1. amorphous gallium-zinc oxide (2:1 Ga:Zn), O atom (neighbours Ga at 1.87 Å (which has 4 O), Ga at 1.93 Å (3 O), Zn at 2.09 Å (5 O), Zn at 2.16 Å (4 O); 2.83 Å from the defect) at an O vacancy (charge +1; the missing O was bonded to 2 Ga and 1 Zn; nearest metals Ga at 1.9 Å, Zn at 2.2 Å, Ga at 2.7 Å, Ga at 3.1 Å and Ga at 3.3 Å): r2SCAN (remark: not checked against measurements; a learned potential made the glass; this form is never the stable one in HSE06) ¹⁷O Fermi contact term -68.5 MHz, principal ¹⁷O HFCC (smallest in magnitude) -58.6 MHz, ¹⁷O hyperfine coupling A_yy (intermediate-magnitude principal value) -58.8 MHz, ¹⁷O hyperfine tensor eigenvalue of greatest magnitude -88.2 MHz
2. amorphous In-Ga-Zn-O (In:Ga:Zn = 4:2:3), O atom (neighbours Ga at 1.90 Å (which has 4 O), Zn at 1.95 Å (4 O), In at 2.13 Å (4 O); 2.39 Å from the defect) at an O vacancy with one H 3.1 Å away (charge 0; as H on metal; the missing O was bonded to 1 In, 1 Ga and 2 Zn; the metals nearest to the vacant site are Zn at 1.9 Å, In at 2.2 Å, In at 2.4 Å, Ga at 2.7 Å and Ga at 3.4 Å): HSE06 on r2SCAN geometries (remark: not checked against measurements; a learned potential made the glass; it may ionize in a larger cell; this form is never the stable one in HSE06) ¹⁷O Fermi contact term -44.2 MHz, principal ¹⁷O HFCC (smallest in magnitude) -35.4 MHz, ¹⁷O hyperfine coupling A_yy (intermediate-magnitude principal value) -35.7 MHz, ¹⁷O hyperfine tensor eigenvalue of greatest magnitude -61.6 MHz
3. amorphous gallium-zinc oxide (5:1 Ga:Zn), O atom (neighbours Ga at 1.82 Å (which has 4 O), Zn at 1.90 Å (4 O), Zn at 1.92 Å (4 O); 2.69 Å from the defect) at an O vacancy holding two H (charge +1; as two H on metals; the missing O was bonded to 2 Ga and 1 Zn; nearest metals Ga at 1.8 Å, Ga at 2.2 Å, Zn at 2.3 Å, Ga at 2.9 Å and Ga at 3.2 Å): HSE06 on r2SCAN geometries (remark: a learned potential made the glass; the structure isn't a minimum in HSE06; this form is never the stable one in HSE06) ¹⁷O Fermi contact term -18.4 MHz, principal ¹⁷O HFCC (smallest in magnitude) -8.6 MHz, ¹⁷O hyperfine coupling A_yy (intermediate-magnitude principal value) -8.7 MHz, ¹⁷O hyperfine tensor eigenvalue of greatest magnitude -37.8 MHz
4. amorphous gallium-zinc oxide (1:2 Ga:Zn), O atom (neighbours Ga at 1.81 Å (which has 4 O), Zn at 1.90 Å (4 O), Zn at 1.93 Å (4 O); 3.19 Å from the defect) at an O vacancy holding one H (charge 0; as H on metal; the missing O was bonded to 2 Ga and 1 Zn; nearest metals Ga at 1.7 Å, Ga at 2.0 Å, Zn at 2.1 Å, Zn at 2.5 Å and Zn at 3.4 Å): r2SCAN (remark: not checked against measurements; a learned potential made the glass; this form is never the stable one in HSE06) ¹⁷O Fermi contact term -71.7 MHz, principal ¹⁷O HFCC (smallest in magnitude) -62.5 MHz, ¹⁷O hyperfine coupling A_yy (intermediate-magnitude principal value) -62.7 MHz, ¹⁷O hyperfine tensor eigenvalue of greatest magnitude -89.8 MHz
5. glassy Ga2O3, O atom (neighbours Ga at 1.84 Å (which has 5 O), Ga at 1.90 Å (3 O), Ga at 2.04 Å (5 O); 3.22 Å from the defect) at an O vacancy holding one H (charge 0; as H on metal; the missing O was bonded to 3 Ga; nearest metals Ga at 1.9 Å, Ga at 2.1 Å, Ga at 2.3 Å, Ga at 3.1 Å and Ga at 3.1 Å): r2SCAN (remark: not checked against measurements; a learned potential made the glass; this form is never the stable one in HSE06) ¹⁷O Fermi contact term -139 MHz, principal ¹⁷O HFCC (smallest in magnitude) -126 MHz, ¹⁷O hyperfine coupling A_yy (intermediate-magnitude principal value) -127 MHz, ¹⁷O hyperfine tensor eigenvalue of greatest magnitude -165 MHz
6. amorphous In-Ga-Zn-O (In:Ga:Zn = 3:1:1), O atom (neighbours Ga at 1.87 Å (which has 4 O), In at 2.13 Å (5 O), In at 2.20 Å (4 O); 3.24 Å from the defect) at an O vacancy holding one H (charge 0; as H on metal; the missing O was bonded to 2 In and 1 Zn; nearest metals In at 1.9 Å, Zn at 2.0 Å, In at 2.5 Å, Ga at 3.3 Å and In at 3.5 Å): r2SCAN (remark: not checked against measurements; a learned potential made the glass; it may ionize in a larger cell; this form is never the stable one in HSE06) ¹⁷O Fermi contact term -39.0 MHz, principal ¹⁷O HFCC (smallest in magnitude) -30.4 MHz, ¹⁷O hyperfine coupling A_yy (intermediate-magnitude principal value) -30.4 MHz, ¹⁷O hyperfine tensor eigenvalue of greatest magnitude -56.3 MHz
7. amorphous In-Ga-Zn-O (In:Ga:Zn = 1:4:1), O atom (neighbours Ga at 1.78 Å (which has 3 O), Ga at 1.85 Å (4 O); H at 2.20 Å; 2.04 Å from the defect) at an O vacancy with one H 3.7 Å away (charge 0; as H on metal; the missing O was bonded to 3 Ga; the metals nearest to the vacant site are Ga at 1.5 Å, Zn at 2.1 Å, Ga at 2.6 Å, Ga at 3.1 Å and In at 4.0 Å): LAK on r2SCAN geometries (remark: not checked against measurements; a learned potential made the glass; this form is never the stable one in HSE06) ¹⁷O Fermi contact term -30.3 MHz, principal ¹⁷O HFCC (smallest in magnitude) -12.5 MHz, ¹⁷O hyperfine coupling A_yy (intermediate-magnitude principal value) -13.5 MHz, ¹⁷O hyperfine tensor eigenvalue of greatest magnitude -64.9 MHz